DFT results

bare Ru(0001) as against amorphous SiO₂ with 4.1 × 10¹⁴ OH/cm², initial uptake of RuO4 after the inhibitor butylamine (100 Pa; a full layer wherever it stays), precursor pressure of 10 Pa | transition-state theory on optB88-vdW//r²SCAN+rVV10 (no better than guessing on published processes) (remark: r2SCAN+rVV10 missed its lab check on sticking probabilities; first steps on ideal surfaces, not a film's selectivity; one patch of a glass that a learned potential made; the limits are for a further step that takes 1 s or no time; the slab has a lower form; this approach missed its lab check on selectivity; uptake on Ru(0001) may be too high) | lower limit of log_10[R_uptake(Ru(0001))/R_uptake(SiO₂)] at 150 °C 10.1 | lower limit of log_10[R_uptake(Ru(0001))/R_uptake(SiO₂)] at 250 °C 9.0 | lower limit of log_10[R_uptake(Ru(0001))/R_uptake(SiO₂)] at 350 °C 8.2 | upper bound of log_10(r_Ru(0001)/r_SiO₂), r = uptake rate, at 150 °C 22.2 | upper bound of log_10(r_Ru(0001)/r_SiO₂), r = uptake rate, at 250 °C 21.1 | upper bound of log_10(r_Ru(0001)/r_SiO₂), r = uptake rate, at 350 °C 20.3